Q: What does DFT-r2SCAN give for ScCuIn [P63/mmc]?
A: The density is 6.61 g/cm³, the energy above competing phases is 46 meV/atom and the states at Fermi level is 0.64 per eV per atom.

Task: estimate the DFT-r2SCAN result for LaFe4Al8 [I4/mmm].
Answer: density 4.83 g/cm³, energy above competing phases -10 meV/atom, cohesive energy 4.28 eV/atom and states at Fermi level 0.49 per eV per atom

Task: estimate the DFT-r2SCAN result for La2YO3 [P-3m1].
Answer: density 7.19 g/cm³, energy above competing phases 66 meV/atom, cohesive energy 6.49 eV/atom and states at Fermi level 0.48 per eV per atom

Task: estimate the DFT-r2SCAN result for Ti6RhGa5 [P4/mmm].
Answer: density 6.63 g/cm³, energy above competing phases 35 meV/atom, cohesive energy 4.53 eV/atom and states at Fermi level 0.61 per eV per atom

Q: What does DFT-r2SCAN give for Ga2GeTe [I-42d]?
A: The density is 5.31 g/cm³, the energy above competing phases is -20 meV/atom and the cohesive energy is 3.20 eV/atom.

Task: estimate the r2SCAN+rVV10 result for Ba2IrGe [R3m].
Answer: density 6.14 g/cm³ and cohesive energy 4.52 eV/atom

Task: estimate the DFT-r2SCAN result for Fe15GaGe4 [P4/mmm].
Answer: density 8.13 g/cm³, energy above competing phases 0 meV/atom, cohesive energy 4.50 eV/atom and states at Fermi level 0.38 per eV per atom

Q: What does DFT-r2SCAN give for DyFe4Si2 [Pnnm]?
A: The density is 7.40 g/cm³, the energy above competing phases is 21 meV/atom and the states at Fermi level is 0.42 per eV per atom.

Task: estimate the DFT-r2SCAN result for ordered Hf0.875Ti0.125O2 [P-1].
Answer: density 9.49 g/cm³, energy above competing phases 16 meV/atom and cohesive energy 7.67 eV/atom

Task: estimate the DFT-r2SCAN result for HfTe4 [P4/mcc].
Answer: density 7.09 g/cm³, energy above competing phases 32 meV/atom, cohesive energy 3.68 eV/atom and states at Fermi level 0.15 per eV per atom

Task: estimate the DFT-r2SCAN result for HoAlO3 perovskite.
Answer: density 7.92 g/cm³ and energy above competing phases -6 meV/atom

Task: estimate the DFT-r2SCAN result for T2-MgAl2C2.
Answer: density 2.98 g/cm³ and energy above competing phases -32 meV/atom